Calculated properties

| formula | symmetry | theory | result |
|---|---|---|---|
| beta-GeSe$_{2}$ | P2$_{1}$/c, #14 | r2SCAN+D4 | bulk modulus K 13 GPa |
| Ni6PtSb | Fm-3m | r2SCAN | largest local moment 0.62 μB; J$_{s}$ 0.44 T; absolute value of the spin polarization at E$_{F}$ 49 %; E(lowest non-FM order) − E(FM) 19.9 meV per magnetic atom |
| Ba$_{3}$NiRu$_{2}$O$_{9}$ | P6$_{3}$/mmc, #194 | r2SCAN | calculated energy gap 1.21 eV |
| Y7SnN7 | P4/mmm | r2SCAN | magnetization M 0.00 μB/atom |